DFT results

| crystal | system | functional | remark | result |
|---|---|---|---|---|
| α-cristobalite SiO2(101) surface with a single-silanol density of 4.9 nm⁻² | reaction O-MoCl4* + N2H4 → O-MoCl3(NHNH2)* + HCl (co-reactant's ligand exchange; following O-H* + MoCl5 → O-MoCl4* + HCl; the grafted Mo is bonded to one O of the surface), 1.63 nm² surface cell | HSE06-D3(BJ)//r²SCAN+rVV10 with a CCSD(T) cluster correction | not checked against measurements | adsorption energy before reaction (negative if bound) -1.73 eV |
| H-Si(111) surface with each top Si atom singly terminated | etch step (*Si)3Si• + SF6(g) → (*Si)3SiF + SF5(g) (the dangling bond taking F from SF6), 1.15 nm² surface cell | HSE06-D3(BJ)//r²SCAN+rVV10 with a ωB97M-V cluster correction | not checked against measurements | adsorption energy before reaction (negative if bound) -0.17 eV; reaction energy (from the separated reactants to the separated products) -1.40 eV; reaction energy (from the separated reactants to the adsorbed products, before desorption) -1.66 eV; desorption energy of the gaseous product 0.26 eV |
| hydroxylated α-Al2O3(0001) surface (15.3 bridging OH nm⁻²) | reaction O-H* + TaCl5 → O-TaCl4* + HCl (first ligand exchange), 1.37 nm² surface cell | RPBE//r²SCAN+rVV10 | not checked against measurements | adsorption energy before reaction (negative if bound) -0.01 eV; reaction energy (from the separated reactants to the separated products) 0.13 eV; reaction energy (from the separated reactants to the separated products, at the best site found) -0.07 eV; reaction energy (from the separated reactants to the adsorbed products, before desorption) 0.19 eV; desorption energy of the gaseous product -0.06 eV |
| clean (110)-oriented In0.5Ga0.5P surface | reaction AsH3(g) → AsH2* + H* (dissociative adsorption; AsH2 goes to the Ga atom and H to the P atom) at two bonded surface atoms (bare Ga and bare P), 1.36 nm² surface cell | ωB97M-V//r²SCAN+rVV10 | not checked against measurements; one random arrangement of the alloy | adsorption energy before reaction (negative if bound) -0.65 eV; reaction energy (from the separated reactants to the product) -0.98 eV |